Calculated properties

LDA predicts that the (100) Ti2CSi surface (Imm2) (slab thickness = 5.9 Å) has a work function φ of 4.09 eV.

PBE+D3 predicts that the (10-10) CdAl surface (R-3m) (slab thickness = 6.0 Å) has a work function φ of 4.11 eV.

r²SCAN gives the (001) bcc elemental iron surface (slab thickness = 7.1 Å) a work function φ of 3.70 eV. In experiments on it, the work function is 4.4 eV ((001) face, approximate value).

r²SCAN gives a (110) slab of calcium boride (CaB6) (Pm-3m) (slab thickness = 5.8 Å) (remark: doubtful) a work function φ of 5.14 eV. In experiments on CaB6 (Pm-3m), the work function is 2.86 eV (thermionic emission).

PBEsol gives the (10-10) surface of HfNbC2 (R-3m) (4.6 Å film) a work function φ of 4.22 eV.

LDA predicts that the (100) Zr2PbSi surface (Pmn21) (slab thickness = 8.0 Å) has a work function φ of 4.07 eV.

PBE predicts that the (001) surface of MnP-type NiSi (Pnma) (5.5 Å film) has a work function φ of 4.11 eV. As measured, NiSi (Pnma) has a work function of 4.84 eV.

LDA gives a film with its surfaces parallel to the (110) planes of cadmium(II) selenide (CdSe) (film thickness ~8 Å) a work function φ of 5.22 eV.

PBE gives the (110) surface of Ni3In2Bi2 (C2/m) (8.0 Å film) a work function φ of 4.18 eV.

PW91 gives the (110) Heusler FeCo2In surface (slab thickness = 8.3 Å) a work function φ of 4.36 eV.

SCAN gives Pb(Ga) (site 4 of 4) in a sheet of Ga4Se3S (1/16 substitution) (remark: doubtful) a work function φ of 4.60 eV.

WC predicts that the (100) surface of HfNi2Si2 (I4/mmm) (9.3 Å film) has a work function φ of 4.50 eV.

r²SCAN gives the (100) Zr4TiC5 surface (C2/m) (slab thickness = 19.0 Å) a work function φ of 3.44 eV.

BLYP predicts that the (100) ZrTi4N5 surface (C2/m) (slab thickness = 17.5 Å) has a work function φ of 3.25 eV.

PBEsol predicts that the (11-20) TiAlN2 surface (P3m1) (slab thickness = 9.5 Å) has a work function φ of 3.23 eV.

PBE predicts that a film with its surfaces parallel to the (100) planes of TiIrO4 (t_film ≈ 10 Å, surface ∥ parent {110}_tet) has a work function φ of 5.79 eV.

PBEsol predicts that the (100) surface of HfTiGe2Si2 (C2) (8.8 Å film) has a work function φ of 3.98 eV.

PBE+rVV10L predicts that a (100) film of TaAsP (about 12 Å thick (on the ordered crystal's own axes), with Bi for the outermost As) has a work function φ of 4.46 eV.

LDA predicts that the (010) ScTiN2 surface (Pmmn) (slab thickness = 8.8 Å) has a work function φ of 2.99 eV.

PBEsol gives a film with its surfaces parallel to the (100) planes of nickel monogermanide (NiGe) (approx. thickness 8 Å, Si instead of the outermost Ge) a work function φ of 4.86 eV.

PBE predicts that the (100) surface of D022 VNi3 (I4/mmm) (3.5 Å film) has a work function φ of 4.69 eV.

LDA predicts that the (100) surface of NiZnAl4 (I422) (9.1 Å film) has a work function φ of 4.34 eV.

LDA predicts that the (100) Cu2Sb-type manganese aluminum germanide surface (slab thickness = 7.7 Å) has a work function φ of 4.61 eV.

PBEsol gives the (010) NbWMo surface (Fmm2) (slab thickness = 4.5 Å) a work function φ of 4.58 eV.